Within DFT (r2SCAN), Sr7Ca2 [P-31m] is found to have a Sr 4d contribution to N(E_F) in states per eV per Sr atom of 0.33 and a Ca 3d contribution to N(E_F) in states per eV per Ca atom of 0.20. Within r²SCAN+rVV10, Ba3Pd [Imm2] is found to have a Ba 5d contribution to N(E_F) in states per eV per Ba atom of 0.64 and a Pd 4d contribution to N(E_F) in states per eV per Pd atom of 0.050. Within DFT (r2SCAN), LaY2Mg [P4mm] is found to have a La 5d contribution to N(E_F) in states per eV per La atom of 0.89, a La 4f contribution to N(E_F) in states per eV per La atom of 0.091 and an Y 4d contribution to N(E_F) in states per eV per Y atom of 0.82. Ba2IrGa2 [R-3m] was studied in r²SCAN+rVV10, where its Ba 5d contribution to N(E_F) in states per eV per Ba atom equals 0.91, its Ir 5d contribution to N(E_F) in states per eV per Ir atom equals 0.54, its Ga 4s contribution to N(E_F) in states per eV per Ga atom equals 0.035 and its Ga 4p contribution to N(E_F) in states per eV per Ga atom equals 0.38. Within DFT (r2SCAN), Sr5Zn3 [P4/mmm] is found to have a Sr 4d contribution to N(E_F) in states per eV per Sr atom of 0.67 and a Zn 3d contribution to N(E_F) in states per eV per Zn atom of 0.005. Sr8RhZn2 [C2/m] was studied in r²SCAN+rVV10, where its Sr 4d contribution to N(E_F) in states per eV per Sr atom equals 0.58, its Rh 4d contribution to N(E_F) in states per eV per Rh atom equals 0.10 and its Zn 3d contribution to N(E_F) in states per eV per Zn atom equals 0.003. Ni3Pd4Cu [C2/m] was studied in DFT (r2SCAN), where its Ni 3d contribution to N(E_F) in states per eV per Ni atom equals 1.16, its Pd 4d contribution to N(E_F) in states per eV per Pd atom equals 0.46 and its Cu 3d contribution to N(E_F) in states per eV per Cu atom equals 0.19. Within r²SCAN+U, InW2O2F6 [Cm] is found to have an In 5s contribution to N(E_F) in states per eV per In atom of 0.001, an In 5p contribution to N(E_F) in states per eV per In atom of 0.005, a W 5d contribution to N(E_F) in states per eV per W atom of 0.25, an O 2p contribution to N(E_F) in states per eV per O atom of 0.062 and a F 2p contribution to N(E_F) in states per eV per F atom of 0.011. SrF (strontium monofluoride) [P4/nmm] was studied in r²SCAN+rVV10, where its Sr 4d contribution to N(E_F) in states per eV per Sr atom equals 0.31 and its F 2p contribution to N(E_F) in states per eV per F atom equals 0.011. Within DFT (r2SCAN), BaCaAg [I4mm] is found to have a Ba 5d contribution to N(E_F) in states per eV per Ba atom of 0.87, a Ca 3d contribution to N(E_F) in states per eV per Ca atom of 0.56 and an Ag 4d contribution to N(E_F) in states per eV per Ag atom of 0.028. La2N [R-3m] was studied in r²SCAN+rVV10, where its La 5d contribution to N(E_F) in states per eV per La atom equals 0.34, its La 4f contribution to N(E_F) in states per eV per La atom equals 0.046 and its N 2p contribution to N(E_F) in states per eV per N atom equals 0.043. Within DFT (r2SCAN), CaVOS2 [C2/m] is found to have a Ca 3d contribution to N(E_F) in states per eV per Ca atom of 0.008, a V 3d contribution to N(E_F) in states per eV per V atom of 0.30, an O 2p contribution to N(E_F) in states per eV per O atom of 0.015 and a S 3p contribution to N(E_F) in states per eV per S atom of 0.16.